Computed values

formula & space group & theory & result \\
\hline
intermetallic TiNbCu$_2$Sn$_4$ & P4mm, No. 99 & r²SCAN & reflectance (450 nm) 53 %; reflectance (550 nm) 56 %; reflectance (633 nm) 57 %; reflectance (650 nm) 57 % \\
intermetallic Mn$_2$Pd$_9$In & P4/mmm, No. 123 & r²SCAN & site moments (Mn) 4.17 μB \\
Ba$_2$MgPd$_3$As$_4$ (barium magnesium palladium arsenide) & P$\bar{4}$m2, No. 115 & r²SCAN & bulk modulus 77 GPa \\
LaFePoO$_6$ & P$\bar{3}$1c, No. 163 & r2SCAN+U & mean Bader charge (La) 2.31 e; mean Bader charge (Fe) 1.94 e; mean Bader charge (Po) 3.01 e; mean Bader charge (O) -1.21 e \\